Simulation summary

Formula, Space group, System, Functional, Remark, "Electron mobility at 300 K (in the strained plane, on average) [cm²/(V s)]"
MgGeN2, P3m1, +1.5% biaxial strain in the (0001) plane, PBEsol on HSE06 bands with spin–orbit coupling, doubtful, 562.1